{"formula": "4H-SiC crystal grown in hydrogen (10^−1 bar, 1300 °C, anion share 1) with Al incorporated at 10^18.25 cm⁻³ and then heat-treated at 1200 °C", "xc": "HSE06 defect energies in mass action", "remark": "hydrogen from H2 or its compound with the anion, whichever gives it the lower chemical potential; in holes, at the solubility limit", "log10 of the doping limit in cm⁻³": 17.67}
{"formula": "portlandite Ca(OH)2", "xc": "r2SCAN+rVV10", "ρ [g/cm³]": 2.34, "cohesive energy of the solid [eV/atom]": 4.57, "experiment": "density 2.23 g/cm³ (298 K), cohesive energy 2097.9 kJ/mol (298 K, enthalpy of atomisation at 298.15 K)"}
{"formula": "NaScTe2", "sg": "R-3m, No. 166", "xc": "r2SCAN+rVV10", "E_f [eV/atom]": -1.41}
{"formula": "BN: monolayer hexagonal BN with 1 C, 1 O and 1 H added, and 1 B and 2 N removed, structure e8d53d", "xc": "Our DFT code (PBEsol)", "energy relative to the starting structure [eV]": -1.50}
{"formula": "AuBe", "sg": "Pm-3m, No. 221", "xc": "DFT (PBE)", "E_f [eV/atom]": -0.12}
{"formula": "Mn⁴⁺-doped K2SiF6 at 8 GPa", "xc": "Our DFT code and PySCF (periodic CASCI)", "Franck–Condon excitation energy of the ⁴T_2 state [eV]": 2.595, "ΔE_Stokes of ⁴T_2 [eV]": 0.402, "emission photon energy [eV]": 1.809}
{"formula": "Ni2Np3B2N3", "sg": "I4/mmm, No. 139", "xc": "DFT (r2SCAN)", "net magnetization [μB per atom]": 1.11}
{"formula": "Rb2LiBi", "sg": "Cmcm", "xc": "r2SCAN+rVV10", "E_f [eV/atom]": -0.54}